With DD-RSH-CAM, we obtain for Cu₂CdHfSe₄ (I-42m, no. 121) (ε_[001] = -1%, uniaxial) a theoretical smallest direct gap of 2.456 eV.
Calculations on a sheet of YTeCl with PBEsol yield a theoretical smallest direct gap of 2.092 eV.
With HSE06, we obtain for GaAl₅P₅As (P3m1, no. 156) (ε_biax = -3.6% in the (0001) plane, all other strains zero) a theoretical smallest direct gap of 2.829 eV, a hole effective mass (harmonic mean over directions) of 0.381 m_e, an energy relative to the unstrained structure of 40.14 meV atom⁻¹ and a half-trace of the in-plane stress tensor (compression negative) of -9.163 GPa.
With HSE06, we obtain for ordered Mg₀.₂₅Hg₀.₇₅S (R3m, no. 160) (under biaxial strain of +1.6% in the (0001) plane) a theoretical smallest direct gap of 0.907 eV, an energy relative to the unstrained structure of 4.130 meV atom⁻¹ and a half-trace of the in-plane stress tensor (compression negative) of 1.642 GPa.
Calculations on PdP2 (Pa-3) (on the lattice of NiP2) with PBEsol yield a theoretical smallest direct gap of 1.105 eV.
With HSEsol, we obtain for C6Cl2N2S4 (P21/c) a theoretical smallest direct gap of 1.405 eV.
With DD-PBE0, we obtain for ScAg3As2O8 (C2/m) (+2.4% biaxial strain in the (100) plane, other dimensions held) a theoretical smallest direct gap of 3.372 eV.
Calculations on Ba₂TlPCl₂ (P-6m2, no. 187) (ε_[1-100] = -0.75%, uniaxial) with PBE0@PBE yield a theoretical smallest direct gap of 2.024 eV.
Calculations on corundum-type indium(III) oxide with mTASK yield a theoretical smallest direct gap of 2.743 eV. In experiments on In2O3 (cubic, Ia-3), the band gap is 2.8 eV (direct).
Calculations on SnY₄S₇ (P-3m1, no. 164) (constrained to the SnBi₄S₇ lattice) with HSE06 yield a theoretical smallest direct gap of 2.162 eV.
With HSE06, we obtain for Bi4SnS4 (C2/m) a theoretical smallest direct gap of 0.209 eV.
With r²SCANh, we obtain for NiC2O4 (P21/c) a theoretical smallest direct gap of 3.929 eV and a largest atomic spin magnetic moment of 1.738 μB.
Calculations on PbZn₃Te₄ (R3m, no. 160) with MGGAC yield a theoretical smallest direct gap of 1.629 eV.
With HSE06+D3, we obtain for C₁₀H₁₀F₆BrN₂P (C2/m, no. 12) a theoretical smallest direct gap of 5.401 eV.
With PBEsol+D3(BJ), we obtain for ordered Mg₀.₄Cd₀.₂Zn₀.₄Te (I-4m2, no. 119) a theoretical smallest direct gap of 1.403 eV.
With HSE06+D3(BJ), we obtain for C₁₈H₁₂ClN₃O₃ (P-1, no. 2) (pressure: 8 GPa) a theoretical smallest direct gap of 2.903 eV.